DFT results

Task: estimate the PET-OMat-S (machine-learned potential) result for a Mn-on-Bi substitution (5-fold site) in Ag<sub>4</sub>Ba<sub>2</sub>Bi<sub>3</sub>Sb (space group C222) (1 in 9).
Answer: substitution energy 1.96 eV

Task: estimate the r²SCAN result for ZrFeCo4 (space group F-43m).
Answer: N(E) within ~0.4 eV of E<sub>F</sub> 0.920 states/eV per atom, spin polarization near the Fermi level -56.78 % and max. atomic spin moment m<sub>s</sub> 3.107 μ_B

Q: What does r²SCAN give for a S-on-Te substitution in a sheet of IScTe (1 in 12)?
A: The a-axis lattice constant is 4.093 Å, the b is 5.784 Å, the geometric thickness (center to center of the outermost atoms) is 6.445 Å, the average bond length at the dopant site (4 nearest neighbors) is 2.649 Å and the change in the in-plane area per atom is -1.310 %.

Task: estimate the rMS-RPBEl result for Mg<sub>3</sub>Rh<sub>2</sub>RuSn<sub>3</sub> (space group P-62m) (remark: doubtful: it includes the strain energy of another functional's geometry).
Answer: formation energy -0.40 eV per atom

Q: What does r²SCAN give for a Pt-on-Ni substitution (site 2 of 2) in kagome-staircase Ni<sub>3</sub>O<sub>8</sub>V<sub>2</sub> (1 in 6)?
A: The substitution energy is 3.70 eV.

Q: What does r²SCAN give for AsS<sub>5</sub>Sc<sub>3</sub>Y<sub>3</sub> (space group Cm)?
A: The volumetric mass density is 4.407 g/cm³, the mean nearest-neighbour (NN) spacing is 2.660 Å, the a-axis lattice constant is 6.642 Å, the b is 11.53 Å, the unit-cell parameter c is 6.640 Å and the angle β between the conventional lattice vectors a and c is 109.3 °.

Task: estimate the LDA result for the (11-20) surface of RbMnVCl6 (space group P312) (9.5 Å film).
Answer: magnetic moment per atom 0.78 μ_B/atom

Task: estimate the GGA-PBEsol result for AlOY<sub>3</sub> (space group R-3m).
Answer: N(E) within ~0.4 eV of E<sub>F</sub> 0.563 states/eV per atom

Q: What does HISS give for a 2D form of BiSbTe<sub>3</sub> (space group Pmn2<sub>1</sub>) (1 layer)?
A: The conduction band minimum below the vacuum level is 4.08 eV.

Q: What does r²SCAN give for a neutral Ag vacancy in AgAl<sub>3</sub>Ti<sub>2</sub> (space group R-3m) (24-atom cell)?
A: The N(E) within ~0.4 eV of E<sub>F</sub> is 0.497 states/eV per atom and the spin polarization near the Fermi level is -27.08 %.

Task: estimate the HISS result for Zr substituting for Sc in Sc2Si3 (space group Fdd2) (1 in 12).
Answer: N(E) within ~0.4 eV of E<sub>F</sub> 0.261 states/eV per atom

Task: estimate the r²SCAN result for Ca<sub>3</sub>Pd<sub>4</sub>Sn<sub>2</sub> (010) (space group C2/m) (4.5 Å film).
Answer: workfunction 2.69 eV